Simulation summary

Sn2ZrPtS4Se4, two-dimensional crystal, in-plane uniaxial ε = +3%, ⊥ shortest lattice translation; optB86b-vdW; EA 5.5 eV
AsSbSTe2, sheet, +1.6% biaxial strain in its plane; r2SCAN+D3(BJ) (remark: doubtful); EA 5.1 eV
NbSI2, two-dimensional crystal; DFT-PBEsol (remark: doubtful); EA 4.8 eV
HfSn2S5Se, sheet, -2.4% biaxial strain in its plane; WC (remark: doubtful); EA 5.5 eV